Simulation summary

At the DFT (PBEsol) level, the (10-10) RuB surface (P6_3/mmc, hexagonal) (12.3 Å thick film) shows an electron work function of 5.2 eV.
According to DFT (PBEsol), PtMoVTi (F-43m, cubic) has a bulk elastic modulus of 231 GPa.
At the r2SCAN+D3(BJ) level, a 2D form of SnCu2Br6 (R-3, rhombohedral) (1 layer thick) shows an ionization potential of 5.9 eV.
At the DFT (LDA) level, SnY5Se4 (I4/m, tetragonal) shows a density of states within about 0.2 eV of the Fermi energy of 0.434 states/eV per atom.
According to PET-OMAD-S (machine-learned potential), the (110) SnAu2 surface (I4/mmm, tetragonal) (13.1 Å thick film) has a surface energy γ of 0.5 J/m2.
According to PET-OMAD-S (machine-learned potential), a neutral Kr interstitial defect in ZnK2O2 (Ibam, orthorhombic) (supercell size: 30 atoms, reference: pure elements) has a formation enthalpy of 2.8 eV.
According to DFT (r2SCAN), a substitutional Si impurity at the Li site in trigonal NbLiO3 (x_Si = 25%) has a unit cell dimension a of 5.120 Å, a c-axis lattice parameter of 13.94 Å, a mean dopant–neighbour distance over the 6 closest atoms of 1.804 Å and a volumetric strain based on volume per atom of -0.268 %.
At the DFT (PBEsol) level, the (110) surface of Co2Si (Pnma) (7.3 Å film) shows a surface energy γ of 2.9 J/m2.
At the PBEsol+D3(BJ) level, Ba2Si3O8 (P2_1/c, monoclinic) (remark: doubtful: it includes the strain energy of another functional's geometry) shows a formation energy from the elements of -3.1 eV atom⁻¹. Experiment gives it a formation enthalpy of -1000.2 kcal/mol (298 K).
At the DFT (r2SCAN) level, Re substituting for Zn in wurtzite ZnSe (P63mc) (1 in 24) shows a calculated widest gap in the density of states around EF of 1.196 eV and a calculated energy gap between occupied and unoccupied states of 0.000 eV. Measurements on undoped ZnSe (wurtzite, P63mc) find a band gap of 2.8 eV.
At the DFT (r2SCAN) level, Ti2TaAg3Al6 (I4mm) shows a unit cell dimension a of 3.888 Å and a c-axis lattice parameter of 25.74 Å.
According to vdW-DF2, the (11-20) Cd2Mg2S3Te surface (P3m1, trigonal) (6.3 Å thick film) has an ionization potential of 5.8 eV.
At the MACE-MPA-0 (machine-learned potential) level, a substitutional Bi impurity at the Sc site (site 2 of 2) in ZrHf2Sc3N6 (C2/m, monoclinic) (1/12 substitution) shows an energy of substitution of 8.2 eV.
At the DFT (PBEsol) level, CaSnTeO6 (P312) shows a harmonic average of the effective mass of holes over crystal directions of 3.452 m_0, a GH of 50.88 GPa, a Young's modulus (Voigt–Reuss–Hill average) of 130.8 GPa, an elastic stiffness coefficient c11 of 235.6 GPa and an elastic stiffness coefficient c12 of 111.9 GPa.
At the vdW-DF-cx level, Ti substituting for Sb (site 2 of 3) in hexagonal Sb2Te (P-3m1) (1 in 24) shows a density of states within about 0.4 eV of the Fermi energy of 0.280 states/eV per atom, a spin polarisation in the vicinity of the Fermi level of 30.86 %, a total magnetic moment per cell of 1.001 μ_B and a largest atomic spin magnetic moment of 0.936 μ_B.
At the PBEsol+DMFT level, a substitutional Mg impurity at the Mn site (next to 4 Co and 4 Mn) in AlCoMn2 (F-43m, cubic) (1/16 substitution) shows a largest screened d-shell local moment in the paramagnetic phase of 3.243 μ_B and a highest instantaneous on-site magnetic moment of the d electrons of 3.473 μ_B.
According to hybrid DFT (HSE06), SnCd2Pd3Gd3 (Amm2, orthorhombic) has a formation energy from the elements of -0.9 eV atom⁻¹.
At the PBEsol+DMFT level, the (001) Al4CrHf surface (Pmma, orthorhombic) (6.6 Å thick film) shows a largest screened d-shell local moment in the paramagnetic phase of 3.129 μ_B and a highest instantaneous on-site magnetic moment of the d electrons of 3.450 μ_B.
According to r2SCAN+rVV10, a substitutional Co impurity at the Ni site (site 2 of 4) in Ni9Si2Sb (P4/mmm, tetragonal) (x_Co = 5.56%) has a density of states within about 0.4 eV of the Fermi energy of 0.628 states/eV per atom.
At the HISS level, the (11-20) PbLaSbO6 surface (P312, trigonal) (10.9 Å thick film) (remark: doubtful: it includes the strain energy of another functional's geometry) shows a surface energy γ of 1.2 J/m2.
According to DFT (r2SCAN), Ba3Pb5Si4O16 (Pm) has a cell volume per atom of 16 Å³/atom.
According to hybrid DFT (HSE06), Pt3BSi8P6 (P1, triclinic) (intermediate pair configuration) (remark: doubtful: it includes the strain energy of another functional's geometry) has an E(pair) − E(isolated defects) of 0.140 eV.
According to PET-MAD-S 1.6 (machine-learned potential), AlZn2PtY4 (R-3m, rhombohedral) (remark: without LO-TO splitting) has a maximum zone-center phonon frequency (no LO-TO splitting) of 232 cm-1.
According to DFT (PBEsol), PbCaSrBaSe4 (P2/m, monoclinic) has a formation energy from the elements of -1.6 eV atom⁻¹.